DFT results

K2Zn(H2P2O7)2·2H2O in P-1, no. 2, Zn-site Al (AlZn), growth conditions most conducive to defect formation
functional: r²SCAN with HSE06 band edges
remark: further charges may be stable
defect formation energy of the +1 charge state for EF at the valence band edge: -2.93 eV

Sr2GeO4 (strontium orthogermanate) in P21/c, no. 14, Sr self-interstitial (Sr_i), growth conditions most conducive to defect formation
functional: r²SCAN with HSE06 band edges
remark: further charges may be stable
defect formation energy of the +2 charge state for EF at the valence band edge: -3.00 eV
defect formation energy of the +1 charge state for EF at the valence band edge: 1.66 eV
defect formation energy of the 0 charge state for EF at the valence band edge: 4.95 eV